Computed values

Q: What does r2SCAN meta-GGA give for interstitial N in a stack of amorphous HfO2 between TiN(001) electrodes (2.2 Å from the electrode's outer plane at interface 1, 8.6×10¹³ per cm²) (remark: one site in one model; the defect moves or rebonds away from this site; includes a wider rearrangement of the stack; not checked against measurements)?
A: The formation energy at the electrode's Fermi level (against N2 molecules) is -1.50 eV.